Simulation summary

compound & symmetry & functional & remark & result \\
\hline
Ba3FeOsO7 & Amm2 & r2SCAN+U & the magnetic order is undecided & net magnetic moment μ 0.2 μ_B/atom \\
Hf$_{2}$Ag & I4/mmm, #139 & r2SCAN & - & V/N 20 Å3/atom \\
Nd3Pd3Bi4 & P-4m2 & r2SCAN & - & V/N 27 Å3/atom \\
tantalum borate & I4$_{1}$/a, #88 & r2SCAN & - & compression modulus 321 GPa \\